Task: estimate the PBE0-D3(BJ)//ωB97X-D3(BJ) result for the gas-phase dissociative ionization e⁻ + MeCHO → CH3CO + H⁺ + 2 e⁻ (parent molecule: acetaldehyde).
Answer: thermochemical threshold at 0 K 17.29 eV

Q: What does r2SCAN-D4/SMD//B3LYP-D4 give for the attack of H2SO4(aq) that breaks the Si–N bond of Si(NHSiH3)3-NH2 (a cluster representing silicon nitride) (3 further explicit waters, etchant at 1 mol/L, its parts already together, associative path) (remark: this method missed its lab check)?
A: The Gibbs free energy of the reactant complex relative to the separated reactants at 25 °C is -32.5 kJ mol⁻¹, the ΔG for forming the first intermediate, an adduct, from the separate reactants at 25 °C is -12.9 kJ mol⁻¹, the G_rel of the 2nd TS (2 H transfers, T = 25 °C, zero at isolated reactants) is -8.8 kJ mol⁻¹, the Gibbs free energy change from the separated reactants to the second intermediate, an adduct, at 25 °C is -36.5 kJ mol⁻¹, the free energy of the third transition state (Si-N bond breaking) with respect to the isolated reactants at 25 °C is -12.2 kJ mol⁻¹ and the relative free energy of the product complex (PC) at 25 °C, with the sum of the isolated reactants set to zero is -87.9 kJ mol⁻¹.